When ordered Hf₁.₅Ti₀.₅InC in P3m1 is calculated with PBEsol, the resistivity at 300 K of a square wire 8 nm wide, with spin-orbit coupling is 17.7 μΩ cm.